Task: estimate the rev-vdW-DF2 result for solid Cr(C4H7)(C5H5)(CO)2 (C4H7 has SMILES C=C([CH2-])C) (molecular solid crystallizing in P21/c, primitive cell containing 4 formula units) (remark: this method missed its lab check on differences between like compounds).
Answer: change in zero-point vibrational energy (ZPVE) upon sublimation -4.3 kJ mol⁻¹

Q: What does rev-vdW-DF2 give for solid V(C11H21Si2)2 (C11H21Si2 has SMILES C[Si](C)(C)c1cc[c-]([Si](C)(C)C)c1) (molecular solid crystallizing in C2/c, primitive cell containing 2 formula units) (remark: this method missed its lab check on differences between like compounds)?
A: The change in zero-point vibrational energy (ZPVE) upon sublimation is -3.6 kJ mol⁻¹.